MACE-MPA-0 (machine-learned potential) run on tetragonal YPd6Si in P4/mmm finished: Voigt–Reuss–Hill shear modulus = 50.69 GPa, VRH-averaged elastic modulus E = 137.5 GPa, C11 = 200.5 GPa, C12 = 129.9 GPa, C13 = 138.5 GPa, C33 = 225.1 GPa
DFT (PBEsol) run on tetragonal ordered Hf0.25Zr0.75O2 in I-42m finished: Voigt–Reuss–Hill shear modulus = 75.82 GPa, VRH-averaged elastic modulus E = 201.3 GPa, maximum phonon frequency at Γ (simulation cell) = 694.6 cm-1, ΔE_mix vs. P42/nmc HfO2 and P42/nmc ZrO2 = 0.654 meV atom⁻¹, νH = 0.328, polycrystalline P-wave velocity = 6.370 km s⁻¹
SevenNet-l3i5 (machine-learned potential) run on SrSnN2O8 in C2/m (remark: doubtful: the cell is unstable against strain in DFT) finished: Voigt–Reuss–Hill shear modulus = 28.93 GPa, VRH-averaged elastic modulus E = 76.87 GPa, νH = 0.329, polycrystalline P-wave velocity = 5.327 km s⁻¹, polycrystalline shear wave velocity = 2.692 km s⁻¹, elastic-constant Debye temperature TD = 386.5 K
PET-OMat-S (machine-learned potential) run on orthorhombic Hf2NbRh6Zn3 in Immm finished: Voigt–Reuss–Hill shear modulus = 55.56 GPa, VRH-averaged elastic modulus E = 151.5 GPa, maximum phonon frequency at Γ (simulation cell) = 212.4 cm-1, νH = 0.363, polycrystalline P-wave velocity = 4.763 km s⁻¹, polycrystalline shear wave velocity = 2.206 km s⁻¹
PET-MAD-S 1.6 (machine-learned potential) run on tetragonal TiSi4C5 in I-4 finished: Voigt–Reuss–Hill shear modulus = 131.8 GPa, VRH-averaged elastic modulus E = 325.4 GPa, C11 = 352.6 GPa, C12 = 113.8 GPa, C13 = 145.1 GPa, C33 = 324.5 GPa
DFT (PBEsol) run on Ba5SSe4 in Immm finished: Voigt–Reuss–Hill shear modulus = 23.39 GPa, VRH-averaged elastic modulus E = 59.07 GPa, νH = 0.263, polycrystalline P-wave velocity = 3.824 km s⁻¹, polycrystalline shear wave velocity = 2.170 km s⁻¹
PET-OMat-S (machine-learned potential) run on trigonal SrYPt2Zn2 in P-3m1 finished: Voigt–Reuss–Hill shear modulus = 22.18 GPa, VRH-averaged elastic modulus E = 60.01 GPa, C11 = 120.7 GPa, C12 = 76.27 GPa, C13 = 44.39 GPa, C33 = 75.24 GPa
DFT (PBEsol) run on monoclinic Ag2MgGeSe2Te2 in C2 finished: Voigt–Reuss–Hill shear modulus = 13.29 GPa, VRH-averaged elastic modulus E = 36.42 GPa, νH = 0.370, polycrystalline P-wave velocity = 3.467 km s⁻¹, polycrystalline shear wave velocity = 1.573 km s⁻¹
SevenNet-l3i5 (machine-learned potential) run on W2NbIr in P42/mmc finished: Voigt–Reuss–Hill shear modulus = 76.86 GPa, VRH-averaged elastic modulus E = 211.4 GPa, C11 = 464.6 GPa, C12 = 217.4 GPa, C13 = 194.8 GPa, C33 = 403.4 GPa
PET-MAD-S 1.6 (machine-learned potential) run on triclinic ordered CuIn0.5Al0.5S1.5Se0.5 in P1 finished: Voigt–Reuss–Hill shear modulus = 26.73 GPa, VRH-averaged elastic modulus E = 71.26 GPa, νH = 0.333, polycrystalline P-wave velocity = 4.873 km s⁻¹, polycrystalline shear wave velocity = 2.439 km s⁻¹, elastic-constant Debye temperature TD = 297.6 K
hybrid DFT (HSE06) run on Ga3AlPBi3 in Pmm2 finished: Voigt–Reuss–Hill shear modulus = 30.11 GPa, VRH-averaged elastic modulus E = 75.52 GPa, νH = 0.254, polycrystalline P-wave velocity = 3.758 km s⁻¹, polycrystalline shear wave velocity = 2.158 km s⁻¹, elastic-constant Debye temperature TD = 233.1 K
PET-OMat-S (machine-learned potential) run on tetragonal ordered ZrW0.5Mo0.5 in P4mm finished: Voigt–Reuss–Hill shear modulus = 50.62 GPa, VRH-averaged elastic modulus E = 134.6 GPa, C11 = 251.1 GPa, C12 = 98.83 GPa, C13 = 91.47 GPa, C33 = 153.0 GPa